Simulation summary

Compound & Symmetry & Theory & Result \\
\hline
CsFe$_3$Te$_3$ & P-3, trigonal & r²SCAN+rVV10 & density 5.85 g/cm³; energy above competing phases 71 meV/atom; cohesive energy 3.67 eV/atom \\
Be$_3$H$_2$F$_4$ & C2, monoclinic & r²SCAN+rVV10 & density 2.04 g/cm³; energy above competing phases 35 meV/atom; cohesive energy 4.54 eV/atom \\
CaLuB3O7 & Cmm2 & r2SCAN & density 5.46 g/cm³; energy above competing phases 19 meV/atom; cohesive energy 6.82 eV/atom \\
CuTe$_2$ & P-3m1, trigonal & r²SCAN+D4 & density 7.58 g/cm³; energy above competing phases 46 meV/atom; states at Fermi level 0.50 per eV per atom \\